Crystal; System; Method; Remark; Result
amorphous organosilicate dielectric (SiCOH) containing one -CH3 group per silicon atom (simulated as Si₂₂C₂₂O₃₃H₆₆); reaction Si-O + HCl → Si-Cl + H-O of one molecule with one Si-O bond, r(Si–O) = 1.65 Å, θ(Si–O–Si) = 128°, one bond selected for low E_product, attacked Si CN = 3 (O) + 1 (C), leaving O CN = 2 (Si); r²SCAN+rVV10; "this method missed its lab check on reaction energies; the glass is a bond-switching model"; "G(products) − G(reactants) at 25 °C with each gas at 1 bar 0.23 eV; G(products) − G(reactants) at 400 °C with each gas at 1 bar 0.78 eV; G(products) − G(reactants) at 900 °C with each gas at 1 bar 1.46 eV"
amorphous-phase TiO₂; reaction Ti-O + H2O → Ti-OH + H-O of one molecule with one Ti-O bond, for cleavage of one 1.92 Å bond selected for a low transition-state energy, where the attacked Ti has 5 O neighbors and the departing O has 3 Ti neighbors, with angles of 105° and 114° to the bond at that O; r²SCAN+rVV10; "this method missed its lab check on reaction energies; a learned potential made the glass; other bonds change too; the search is unsure in glasses with a metal; the attacked bond doesn't fully break"; "G(products) − G(reactants) at 25 °C with each gas at 1 bar -0.06 eV; G(products) − G(reactants) at 400 °C with each gas at 1 bar 0.58 eV; G(products) − G(reactants) at 900 °C with each gas at 1 bar 1.38 eV"
amorphous SiOCN with 11 at.% H (Si₄₀O₄₀N₁₈C₁₀H₁₄ model); reaction Si-C + HF → Si-F + H-C of one molecule with one Si-C bond, representative scissile bond of 1.84 Å, attacked Si center bearing 1 O and 3 C, departing C bearing 2 H and 2 Si, angled 105°, 109° and 114° from that bond; r²SCAN+rVV10; "this method missed its lab check on reaction energies; the glass is a bond-switching model"; "G(products) − G(reactants) at 25 °C with each gas at 1 bar -0.24 eV; G(products) − G(reactants) at 400 °C with each gas at 1 bar 0.32 eV; G(products) − G(reactants) at 900 °C with each gas at 1 bar 1.06 eV"
amorphous-phase Zr₂Al₂O₇; reaction Al-O + HF → Al-F + H-O of one molecule with one Al-O bond, for cleavage of one 1.76 Å bond chosen for its low final-state energy, with attack on Al bound to 4 O and the leaving O bridging 3 Al at 116° and 141° to the cleaved bond; r²SCAN+rVV10; "this method missed its lab check on reaction energies; a learned potential made the glass; other bonds change too; the search is unsure in glasses with a metal; the molecule splits at another bond first; the attacked bond doesn't fully break"; "G(products) − G(reactants) at 25 °C with each gas at 1 bar -0.78 eV; G(products) − G(reactants) at 400 °C with each gas at 1 bar -0.18 eV; G(products) − G(reactants) at 900 °C with each gas at 1 bar 0.61 eV"
organosilica glass (SiCOH) with Si:CH3 = 3:1 (model composition Si₃₀C₁₀O₅₅H₃₀); reaction Si-O + HF → Si-F + H-O of one molecule with one Si-O bond, at a typical Si–O–Si linkage of 164°, breaking bond 1.6 Å, target Si bonded to 4 O, leaving O to 2 Si; r²SCAN+rVV10; "this method missed its lab check on reaction energies; the glass is a bond-switching model"; "G(products) − G(reactants) at 25 °C with each gas at 1 bar 0.41 eV; G(products) − G(reactants) at 400 °C with each gas at 1 bar 0.97 eV; G(products) − G(reactants) at 900 °C with each gas at 1 bar 1.70 eV"
amorphous-phase Si₂N₂O; reaction Si-N + H2 → Si-H + H-N of one molecule with one Si-N bond, one representative 1.75 Å bond, attacked Si coordinated by 1 O and 3 N, leaving N by 3 Si at 119° and 132° to that bond; r²SCAN+rVV10; "this method missed its lab check on reaction energies; a learned potential made the glass"; "G(products) − G(reactants) at 25 °C with each gas at 1 bar 2.32 eV; G(products) − G(reactants) at 400 °C with each gas at 1 bar 2.82 eV; G(products) − G(reactants) at 900 °C with each gas at 1 bar 3.51 eV"
SiN:H (amorphous, H content 20 at.%, model Si₄₄N₆₂H₂₆); reaction Si-N + HBr → Si-Br + H-N of one molecule with one Si-N bond, a single bond of length 1.74 Å selected for low TS energy, target Si bound to 4 N, departing N bound to 1 H plus 2 Si at 115° and 124° from the bond; r²SCAN+rVV10; "this method missed its lab check on reaction energies; the glass is a bond-switching model; the molecule falls apart with no barrier; the attacked bond doesn't fully break; includes a lasting rearrangement of the glass"; "G(products) − G(reactants) at 25 °C with each gas at 1 bar 0.12 eV; G(products) − G(reactants) at 400 °C with each gas at 1 bar 0.73 eV; G(products) − G(reactants) at 900 °C with each gas at 1 bar 1.51 eV"
amorphous-phase HfO₂; reaction Hf-O + NH3 → Hf-NH2 + H-O of one molecule with one Hf-O bond, attack on the Hf of one HfO7 unit, at a 1.92 Å bond selected for a low-lying TS and product, leaving O shared by 2 Hf at an angle of 113°; r²SCAN+rVV10; "this method missed its lab check on reaction energies; a learned potential made the glass; other bonds change too; the search is unsure in glasses with a metal; the attacked bond doesn't fully break"; "G(products) − G(reactants) at 25 °C with each gas at 1 bar 0.13 eV; G(products) − G(reactants) at 400 °C with each gas at 1 bar 0.78 eV; G(products) − G(reactants) at 900 °C with each gas at 1 bar 1.59 eV"
amorphous AlN; reaction Al-N + H2 → Al-H + H-N of one molecule with one Al-N bond, at one 2.04 Å bond picked for a low transition state, with the attacked Al bonded to 4 N, and the leaving N to 4 Al at angles of 87°, 114° and 116° to the bond; r²SCAN+rVV10; "this method missed its lab check on reaction energies; a learned potential made the glass; the search is unsure in glasses with a metal"; "G(products) − G(reactants) at 25 °C with each gas at 1 bar 0.74 eV; G(products) − G(reactants) at 400 °C with each gas at 1 bar 1.24 eV; G(products) − G(reactants) at 900 °C with each gas at 1 bar 1.92 eV"
amorphous Si4O5N2; reaction Si-O + HF → Si-F + H-O of one molecule with one Si-O bond, at one 1.62 Å bond picked as typical, with the attacked Si bonded to 4 O, and the leaving O to 2 Si at an angle of 131° to the bond; r²SCAN+rVV10; "this method missed its lab check on reaction energies; a learned potential made the glass"; "G(products) − G(reactants) at 25 °C with each gas at 1 bar 0.71 eV; G(products) − G(reactants) at 400 °C with each gas at 1 bar 1.28 eV; G(products) − G(reactants) at 900 °C with each gas at 1 bar 2.02 eV"
amorphous ZrSiO4; reaction Zr-O + H2O → Zr-OH + H-O of one molecule with one Zr-O bond, at one 1.99 Å bond picked as typical, with the attacked Zr bonded to 8 O, and the leaving O to 1 Si and 1 Zr at an angle of 160° to the bond; r²SCAN+rVV10; "this method missed its lab check on reaction energies; a learned potential made the glass; other bonds change too; the search is unsure in glasses with a metal; the attacked bond doesn't fully break"; "G(products) − G(reactants) at 25 °C with each gas at 1 bar 1.35 eV; G(products) − G(reactants) at 400 °C with each gas at 1 bar 2.00 eV; G(products) − G(reactants) at 900 °C with each gas at 1 bar 2.85 eV"
amorphous-phase Hf₂Si₂O₅N₂; reaction Si-N + H2O → Si-OH + H-N of one molecule with one Si-N bond, one representative 1.69 Å bond, attacked Si coordinated by 2 O and 2 N, leaving N by 3 Si at 120° and 151° to that bond; r²SCAN+rVV10; "this method missed its lab check on reaction energies; a learned potential made the glass; other bonds change too; the search is unsure in glasses with a metal; the attacked bond doesn't fully break"; "G(products) − G(reactants) at 25 °C with each gas at 1 bar 1.42 eV; G(products) − G(reactants) at 400 °C with each gas at 1 bar 2.09 eV; G(products) − G(reactants) at 900 °C with each gas at 1 bar 2.95 eV"
borophosphosilicate glass with three B and two P to 14 Si (modelled as Si28B6P4O75); reaction B-O + HF → B-F + H-O of one molecule with one B-O bond, at one 1.37 Å bond picked for a low transition state, with the attacked B bonded to 3 O, and the leaving O to 1 B and 1 Si at an angle of 127° to the bond; r²SCAN+rVV10; "this method missed its lab check on reaction energies; the glass is a bond-switching model"; "G(products) − G(reactants) at 25 °C with each gas at 1 bar -0.11 eV; G(products) − G(reactants) at 400 °C with each gas at 1 bar 0.44 eV; G(products) − G(reactants) at 900 °C with each gas at 1 bar 1.14 eV"
amorphous-phase HfSiO₄; reaction Hf-O + H2O → Hf-OH + H-O of one molecule with one Hf-O bond, site selected for a low-lying product state, Hf–O distance 1.87 Å, first shell of 6 O for the attacked Hf and 2 Hf for the leaving O, Hf–O–Hf = 149°; r²SCAN+rVV10; "this method missed its lab check on reaction energies; a learned potential made the glass; other bonds change too; the search is unsure in glasses with a metal; the molecule splits at another bond first; the attacked bond doesn't fully break"; "G(products) − G(reactants) at 25 °C with each gas at 1 bar -1.23 eV; G(products) − G(reactants) at 400 °C with each gas at 1 bar -0.62 eV; G(products) − G(reactants) at 900 °C with each gas at 1 bar 0.13 eV"
amorphous-phase SiO₂; reaction Si-O + HBr → Si-Br + H-O of one molecule with one Si-O bond, at a typical Si–O–Si linkage of 128°, breaking bond 1.62 Å, target Si bonded to 4 O, leaving O to 2 Si; r²SCAN+rVV10; "this method missed its lab check on reaction energies; a learned potential made the glass"; "G(products) − G(reactants) at 25 °C with each gas at 1 bar 1.78 eV; G(products) − G(reactants) at 400 °C with each gas at 1 bar 2.36 eV; G(products) − G(reactants) at 900 °C with each gas at 1 bar 3.10 eV"
amorphous-phase GeS₂; reaction S-S + HF → S-F + H-S of one molecule with one S-S bond, at one 2.02 Å bond picked for a low product and as typical, with the attacked S bonded to 1 S and 1 Ge, and the leaving S to 1 S and 1 Ge at an angle of 105° to the bond; r²SCAN+rVV10; "this method missed its lab check on reaction energies; a learned potential made the glass"; "G(products) − G(reactants) at 25 °C with each gas at 1 bar 1.25 eV; G(products) − G(reactants) at 400 °C with each gas at 1 bar 1.76 eV; G(products) − G(reactants) at 900 °C with each gas at 1 bar 2.41 eV"
fluorosilicate glass (SiOF) with 7% F (modelled as Si36F8O68); reaction Si-F + HBr → Si-Br + HF of one molecule with one Si-F bond, at one 1.58 Å bond picked for a low transition state, with the attacked Si bonded to 1 F and 3 O, and the leaving F to 1 Si; r²SCAN+rVV10; "this method missed its lab check on reaction energies; the glass is a bond-switching model"; "reaction free energy (25 °C, 1 bar of each gas, by-product in the gas phase) 0.59 eV; reaction free energy (400 °C, 1 bar of each gas, by-product in the gas phase) 0.59 eV; reaction free energy (900 °C, 1 bar of each gas, by-product in the gas phase) 0.59 eV"
amorphous Ta2O5; reaction Ta-O + NH3 → Ta-NH2 + H-O of one molecule with one Ta-O bond, at one 1.92 Å bond picked for a low product, with the attacked Ta bonded to 5 O, and the leaving O to 2 Ta at an angle of 153° to the bond; r²SCAN+rVV10; "this method missed its lab check on reaction energies; a learned potential made the glass; other bonds change too; the search is unsure in glasses with a metal; the attacked bond doesn't fully break"; "G(products) − G(reactants) at 25 °C with each gas at 1 bar -0.07 eV; G(products) − G(reactants) at 400 °C with each gas at 1 bar 0.59 eV; G(products) − G(reactants) at 900 °C with each gas at 1 bar 1.44 eV"
organosilicate glass (SiCOH) with two methyl groups to three Si (modelled as Si27C18O45H54); reaction Si-CH3 + H2S → Si-SH + CH4 of one molecule with one Si-CH3 bond, at one 1.85 Å bond picked as typical, with the attacked Si bonded to 3 O and 1 C, and the leaving C to 3 H and 1 Si at angles of 108°, 112° and 113° to the bond; r²SCAN+rVV10; "this method missed its lab check on reaction energies; the glass is a bond-switching model"; "reaction free energy (25 °C, 1 bar of each gas, by-product in the gas phase) -0.53 eV; reaction free energy (400 °C, 1 bar of each gas, by-product in the gas phase) -0.44 eV; reaction free energy (900 °C, 1 bar of each gas, by-product in the gas phase) -0.30 eV"
hydrogenated amorphous SiC with 42 atomic percent hydrogen (simulated as Si₄₀C₄₄H₆₀); reaction Si-CH3 + NH3 → Si-NH2 + CH4 of one molecule with one Si-CH3 bond, for one 1.85 Å bond chosen for a low-energy transition state, attacked Si bonded to 4 C, leaving C bonded to 3 H and 1 Si at 105°, 111° and 116° to that bond; r²SCAN+rVV10; "this method missed its lab check on reaction energies; the glass is a bond-switching model"; "reaction free energy (25 °C, 1 bar of each gas, by-product in the gas phase) -0.84 eV; reaction free energy (400 °C, 1 bar of each gas, by-product in the gas phase) -0.84 eV; reaction free energy (900 °C, 1 bar of each gas, by-product in the gas phase) -0.84 eV"
amorphous sp²-bonded BN; reaction B-N + NH3 → B-NH2 + H-N of one molecule with one B-N bond, at one 1.47 Å bond picked as typical, with the attacked B bonded to 3 N, and the leaving N to 3 B at angles of 110° and 122° to the bond; r²SCAN+rVV10; "this method missed its lab check on reaction energies; the glass is a bond-switching model; other bonds change too; the attacked bond doesn't fully break"; "G(products) − G(reactants) at 25 °C with each gas at 1 bar 1.15 eV; G(products) − G(reactants) at 400 °C with each gas at 1 bar 1.84 eV; G(products) − G(reactants) at 900 °C with each gas at 1 bar 2.72 eV"
amorphous ZrO2; reaction Zr-O + H2O → Zr-OH + H-O of one molecule with one Zr-O bond, at one 1.99 Å bond picked for a low transition state, with the attacked Zr bonded to 6 O, and the leaving O to 2 Zr at an angle of 119° to the bond; r²SCAN+rVV10; "this method missed its lab check on reaction energies; a learned potential made the glass; other bonds change too; the search is unsure in glasses with a metal; the attacked bond doesn't fully break"; "G(products) − G(reactants) at 25 °C with each gas at 1 bar -0.05 eV; G(products) − G(reactants) at 400 °C with each gas at 1 bar 0.60 eV; G(products) − G(reactants) at 900 °C with each gas at 1 bar 1.42 eV"
amorphous InGaZnO4; reaction Ga-O + H2 → Ga-H + H-O of one molecule with one Ga-O bond, at one 2.11 Å bond picked as typical, with the attacked Ga bonded to 5 O, and the leaving O to 1 Zn, 2 In and 1 Ga at angles of 98°, 110° and 139° to the bond; r²SCAN+rVV10; "this method missed its lab check on reaction energies; a learned potential made the glass; other bonds change too; the search is unsure in glasses with a metal; reducing the cations instead may be far more favourable"; "G(products) − G(reactants) at 25 °C with each gas at 1 bar 1.56 eV; G(products) − G(reactants) at 400 °C with each gas at 1 bar 2.08 eV; G(products) − G(reactants) at 900 °C with each gas at 1 bar 2.79 eV"
amorphous SiCN:H with a hydrogen content of 39 at.% (simulation cell Si₃₆N₂₂C₂₈H₅₄); reaction Si-H + HF → Si-F + H2 of one molecule with one Si-H bond, cleavage of one typical 1.49 Å bond between the attacked Si (bonded to 1 H, 3 C) and H (bonded to 1 Si); r²SCAN+rVV10; "this method missed its lab check on reaction energies; the glass is a bond-switching model"; "reaction free energy (25 °C, 1 bar of each gas, by-product in the gas phase) -1.54 eV; reaction free energy (400 °C, 1 bar of each gas, by-product in the gas phase) -1.46 eV; reaction free energy (900 °C, 1 bar of each gas, by-product in the gas phase) -1.39 eV"